DFT results

With optB88-vdW//rev-vdW-DF2, we obtain for the reaction of adsorbed C6H6 with adsorbed O to form adsorbed cyclic CCHCHCHCHCH and adsorbed OH on Ru(10-11) (remark: not checked against measurements) an energy of reaction with all species adsorbed separately of 0.54 eV.
Calculations on the reaction Cl* + H* → HCl(g) (recombinative desorption) at neighbouring atoms of two dimers in one row (Si-Cl and Si-H) on H-terminated Si(001)-(2×1) apart from the reaction site, with one subsurface Sb atom directly below the reaction site (lateral cell area of 2.36 nm²) with RPBE//r2SCAN+rVV10 (remark: not checked against measurements; its electronic state is in doubt) yield a reaction energy including product desorption of 1.60 eV and an E_des (product) of -0.24 eV.
With RPBE//rev-vdW-DF2, we obtain for Mo(NH2)(CO)5* dissociation to Mo(CO)5* + NH2* on β-Mo2N(001) (Mo/N termination) (remark: this method puts whole depositions too far uphill) an energy of reaction with all species adsorbed separately of -1.14 eV.
With r2SCAN+rVV10//rev-vdW-DF2, we obtain for the decomposition of surface-bound CFO to surface-bound CF and oxygen adatom on Cu(111) (remark: not checked against measurements) an energy of reaction with all species adsorbed separately of 1.16 eV.